Simulation summary

## CoUO4 (space group Imma)
r2SCAN+U results
Pugh ratio (K/G): 2.01
vl: 4.84 km s⁻¹
shear-wave speed cs: 2.65 km s⁻¹
Debye velocity: 2.95 km s⁻¹
Debye temperature: 380 K
minimum lattice contribution to the thermal conductivity: 1.1 W/(m·K)